r²SCAN+rVV10 predicts that the reaction C2H5S* → C2H5* + S* at a full inhibitor layer of diethyl disulfide (bound by Et2S2 → 2 C2H5S*; 2.7 per nm²) on clean tungsten (110) surface (slab cell with a surface area of 1.48 nm²) has a d<sub>TS</sub>(S–C) of the bond cleaved in the reaction of 2.22 Å, a lower limit of the transition-state imaginary frequency of 331 cm^-1 and a zero-point energy (ZPE) correction to the activation barrier of -0.08 eV.